Q: What does r²SCAN+rVV10 give for Cs2MnTe2 (space group Ibam)?
A: The largest atomic moment is 4.33 μB, the magnetisation is 0.00 T and the lead of parallel spins over the best other order is -95 meV per magnetic atom.

Task: estimate the DFT-r2SCAN result for VNi2Ir (space group I-4m2).
Answer: density 12.50 g/cm³, energy above competing phases 1 meV/atom, cohesive energy 5.61 eV/atom and states at Fermi level 0.75 per eV per atom

Task: estimate the DFT-r2SCAN result for the BaCdO2 (101) surface (space group Pnma).
Answer: surface energy 0.78 J/m²

Task: estimate the r²SCAN+rVV10 result for the ordered In0.25Ga1.75Se5 (10-1) surface (space group Cm) (remark: may be polar).
Answer: surface energy 0.25 J/m²